Li2MnCl4 (lithium manganese chloride) [Fmmm], +3% (001) biaxial strain
functional: LDA
magnetic moment: 0.00 μB per atom

Na-Y-Bi compound NaYBi6 [P4/mmm]
functional: PET-OMAD-S (machine-learned potential)
remark: without LO-TO splitting
highest zone-center phonon: 136 cm⁻¹

ZrTi5 [P-6m2], +1% uniaxial strain along [11-20]
functional: PET-MAD-S 1.6 (machine-learned potential)
energy relative to the unstrained cell: 0.128 meV/atom
uniaxial stress, positive in tension: 0.553 GPa

lithium hexafluoroantimonate(V) [R-3]
functional: HSE06@PBE
calculated smallest direct gap: 7.507 eV